First-principles data

compound; symmetry; system; functional; remark; result
dissociative (e,2e) reaction of gas-phase OsO2Cl leading to neutral OsO2 and the Cl⁺ ion; -; -; ωB97M-V//ωB97X-D3(BJ); not checked against measurements; 0 K thermochemical threshold energy 17.07 eV
Al2O3 on As-terminated In0.5Ga0.5As(001); -; "Al atom (bonded to 6 O at 1.86 to 2.15 Å; 3.0 Å into the amorphous Al2O3 from the interface) in a stack"; DFT-HSE06; "one small model of the interface; the alloy is an ordered stand-in"; Al IAO charge (ground state) 1.28 e
Si(100)-(2×1) with the dangling bond of every dimer atom saturated by one Cl; -; "N atom (bonded to 2 H and C, and to Si of the surface; donating an H bond to Cl) of intact adsorbed BuNH2, coverage 0.85 per nm²"; HSE06 ΔSCF on r2SCAN+rVV10 geometries; not checked against measurements; core-level N 1s binding-energy shift (relative to N bonded to 2 H and C in gaseous BuNH2) 1.51 eV
one Sb atom on suspended single-layer 1H-WS2 with two vertically aligned S vacancies, one per face; -; -; RPBE on r2SCAN+rVV10 geometries; the same calculation in r2SCAN+rVV10 missed its lab check; "energy of the transition state for crossing the sheet, with the free atom as zero 3.18 eV; energy of the penetration transition state referenced to the adatom on the pristine sheet 3.09 eV"
amorphous SiO2 containing one OH for every six silicon atoms (simulated as Si36O75H6); -; reaction Si-O + NH3 → Si-NH2 + H-O of one molecule with one Si-O bond, at one 1.64 Å bond picked for a low transition state, with the attacked Si bonded to 4 O, and the leaving O to 2 Si at an angle of 120° to the bond; PBE0-D3(BJ) on r2SCAN+rVV10 geometries; the glass is a bond-switching model; "theoretical zone-centre energy gap of the cell prior to the molecule's arrival 8.18 eV; theoretical Γ-point electronic gap of the cell in the initial state (molecule in place, not yet reacted) 7.51 eV; theoretical E_g(Γ) at the transition state 6.98 eV; theoretical band gap E_g of the simulation cell (Γ point, product) 7.28 eV"
bare TiN(100); -; inhibitor layer of methanesulfonic acid (bound by MeSO3H → CH3SO3* + ½ H2), 1.78 nm² cell; rev-vdW-DF2//r2SCAN+rVV10; r2SCAN+rVV10 missed its lab check on layers' densities and losses; "differential adsorption reaction energy per molecule, 0 → 0.6 molecules/nm² (negative = exothermic) -2.67 eV; differential adsorption reaction energy per molecule, 0.6 → 1.1 molecules/nm² (negative = exothermic) -2.71 eV; differential adsorption reaction energy per molecule, 1.1 → 1.7 molecules/nm² (negative = exothermic) -2.73 eV; differential adsorption reaction energy per molecule, 1.7 → 2.2 molecules/nm² (negative = exothermic) -2.64 eV; differential adsorption reaction energy per molecule, 2.2 → 3.4 molecules/nm² (negative = exothermic) -2.57 eV; differential adsorption reaction energy per molecule, 3.4 → 3.9 molecules/nm² (negative = exothermic) -2.53 eV"
the transition state of the gas-phase addition MoOCl4 + BCl3 → Mo(BCl2O)Cl5; -; singlet path, step 2 of 2; ωB97X-D3(BJ); -; "imaginary frequency magnitude 129 cm-1; Hirshfeld fragment charge (first reactant) 0.08 e"
the aqueous cleavage of the Si-N bond of Si(NHSiH3)2(NH2)-NH2 (a cluster model of silicon nitride) by HF with H3O⁺; -; 3 further explicit waters, etchant at 1 mol/L, its parts already together, associative path; ωB97M-V/SMD//B3LYP-D4; this method missed its lab check; "Gibbs free energy of the reactant complex relative to the separated reactants at 25 °C -25.1 kJ/mol; free energy of activation from the separated reactants to the first transition state at 25 °C (Si–F bond formation with 2 hydrogen transfers) -15.2 kJ/mol; Gibbs free energy at 25 °C of adduct intermediate Int1 referenced to the infinitely separated reactants -56.9 kJ/mol; ΔG of the second intermediate vs. separated reactants (adduct, 25 °C) -103.1 kJ/mol; relative free energy of the product complex (PC) at 25 °C, with the sum of the isolated reactants set to zero -155.6 kJ/mol"
rutile GeO2; P42/mnm; vacancy-vacancy pair (Va(Ge)–Va(O)), charge -2, atom: O with 2 Ge at 1.74 to 1.76 Å, 2.0 Å from the defect; r2SCAN ΔSCF; such values missed their lab check; "O 1s XPS chemical shift relative to the defect-free host -2.42 eV; O 1s BE shift due to initial-state effects, relative to the perfect lattice -2.62 eV; ΔE_B(O 1s) due to final-state effects (vs. the pristine host) 0.20 eV"
HCl adsorbed on Al-terminated γ-TiAl(110); -; -; detailed balance with unit sticking on optB88-vdW//rev-vdW-DF2; the same calculation in rev-vdW-DF2 missed its lab check on binding energies; "log10(k_des/s⁻¹) at 200 °C 11.3; log10(k_des/s⁻¹) at 300 °C 11.7; log10(k_des/s⁻¹) at 400 °C 11.9"
a-SiO2 with an OH site density of 4.1 sites/nm²; -; "reaction O-H* + Ru(tmm)(CO)3 → O-Ru(CO)3(tmm·H)* (Ru(tmm)(CO)3 = tricarbonyl(trimethylenemethane)ruthenium) at a full inhibitor layer of (tert-butyl)(dimethylamino)dimethylsilane (bound by SiMe2(tBu)(NMe2) + H* → SiC6H15* + C2H7N; 2.1 per nm²), 1.45 nm² cell"; HSE06-D3(BJ)//r2SCAN+rVV10; "not checked against measurements; one patch of a glass that a learned potential made; the slab has a lower form"; adsorbed-product state energy with respect to the isolated reactants 0.42 eV
free pair of neutral vanadium and lutetium atoms; -; lowest electronic state found, relative to the separate atoms; scalar-relativistic LDA; not checked against measurements; V(r = 2.2 Å) -2.458 eV
gas-phase dissociative ionization e⁻ + BF3(NHMe2) → BF3⁺ + HNMe2 + 2 e⁻; -; -; ωB97M-V//ωB97X-D3(BJ); "not checked against measurements; unsure, as CCSD(T) disagrees"; 0 K thermochemical threshold energy 16.40 eV
gas-phase reaction GaCl2(NEtMe) → GaCl2(NHMe) + C2H4; -; -; ωB97M-V//PBE0-D3(BJ); not checked against measurements; "reaction enthalpy ΔH_r at T = 298 K 79.2 kJ/mol; Gibbs free energy of reaction at 298 K and 1 bar 30 kJ/mol; Gibbs free energy of reaction at 500 K and 1 bar -4 kJ/mol; Gibbs free energy of reaction at 700 K and 1 bar -38 kJ/mol"
Mg-Hf co-doped wurtzite AlN with 16.7% Mg and 16.7% Hf on the cation sites; -; (0001) film at +1% biaxial strain, one quasi-random Al32Mg8Hf8N48 cell; r2SCAN+rVV10; -; "unit-cell volume per cation site 23.02 Å³; ratio of the c to the a lattice parameter 1.523; mean internal coordinate u 0.3949; mean in-plane stress (tensile positive) 3.1 GPa"
orthorhombic ZrSi2; Cmcm; 0.2 at.% excess Zr; RPBE + dilute-defect thermodynamics; "the same calculation in r2SCAN missed its lab check on diffusion in compounds; a lower path may exist"; "Q_eff (E_f + E_m) for diffusion via Zr vacancies, ∥ a, 300 °C 7.85 eV; Arrhenius activation energy of D_a for the Si antisite-vacancy pair at 300 °C, including defect formation and migration 10.50 eV; Arrhenius activation energy of D_a for the Zr antisite-vacancy pair at 300 °C, including defect formation and migration 1.97 eV; effective E_a of diffusion by the divacancy mechanism at 300 °C, a direction, sum of formation and migration energies 5.37 eV; Q_eff (E_f + E_m) for diffusion via Zr interstitials, ∥ a, 300 °C 4.42 eV"
a-HfO2 with an OH site density of 6.7 sites/nm²; -; "reaction [C6H6N]* + Hf(MeCp)2Me2 → Me* + [C6H6N]Hf(MeCp)2Me (Hf(MeCp)2Me2 = dimethylbis(methylcyclopentadienyl)hafnium) at a full inhibitor layer of aniline (bound by aniline + OH* → C6H6N* + H2O; 4.2 per nm²), less one molecule per cell,, 1.19 nm² cell, gas at 10 Pa"; transition-state theory on ωB97M-V//r2SCAN+rVV10; "not checked against measurements; from a constrained structure, not a true saddle; one patch of a glass that a learned potential made; with estimated vibrations"; "log10 of the site-normalized net reaction rate in s⁻¹ at 150 °C, with competing channels neglected -12.0; log10 of the site-normalized net reaction rate in s⁻¹ at 250 °C, with competing channels neglected -10.3; log10 of the site-normalized net reaction rate in s⁻¹ at 350 °C, with competing channels neglected -9.2"
amorphous In-Ga-Zn-O (In:Ga:Zn = 2:3:1); -; "O atom (bonded to 1 In, 1 Ga and 1 Zn; 3.82 Å from the defect) at an O vacancy (charge +2; the missing O was bonded to 2 Ga and 1 Zn; nearest metals Zn at 1.6 Å, Ga at 2.4 Å, Ga at 2.7 Å, Zn at 3.5 Å and Ga at 3.5 Å)"; LAK on r2SCAN geometries; "such values missed their lab check; a learned potential made the glass"; ¹⁷O quadrupole coupling C_Q (eQV_zz/h) 3.67 MHz
gaseous Ru(MeCp); -; name: (methylcyclopentadienyl)ruthenium; r2SCAN-D4//ωB97X-D3(BJ); "not checked against measurements; a ground state's spin is unsure"; "EA (adiabatic) 0.64 eV; vertical detachment energy of the anion 0.62 eV"
wurtzite ZnO with Li on 16.7% of the cation sites and Y on 16.7% of the cation sites; -; stress-free, one quasi-random Zn32Li8Y8O48 cell; DFT (LDA); the same calculation in r2SCAN+rVV10 missed its lab check; "high-frequency dielectric constant perpendicular to the c axis 4.29; ε∞ (E ∥ c) 4.35"
one Y atom on free-standing monolayer 1T-HfSe2 with one Se vacancy in the upper face; -; -; RPBE on r2SCAN+rVV10 geometries; "not checked against measurements; may not be converged; assumes that the spin changes freely"; "permeation barrier through the sheet from the upper side, relative to the adsorption site where the atom lands 2.07 eV; penetration barrier from below, relative to the landing site 1.69 eV"
hydrogenated amorphous silicon carbonitride (SiCN:H) with 21% H (modelled as Si46N32C26H28); -; one CH4 molecule, at one cell's lowest site, centred 2.16 Å from the nearest atom of the undisturbed glass, closest contact H to H 1.79 Å; PBE0-D3(BJ) on r2SCAN+rVV10 geometries; "not checked against measurements; the glass is a bond-switching model; for the intact gas, which may also react with the glass"; incorporation energy relative to the isolated gas species (negative if bound) 0.08 eV
dissociative (e,2e) reaction of gas-phase SiF2ClBr leading to neutral SiFClBr and the F⁺ ion; -; -; ωB97M-V//ωB97X-D3(BJ); not checked against measurements; 0 K thermochemical threshold energy 24.14 eV
vapor-phase ZnCl(NiPr2) splitting into neutral ZnCl and NiPr2 fragments; -; -; ωB97M-V//ωB97X-D3(BJ); not checked against measurements; 0 K bond dissociation energy 3.03 eV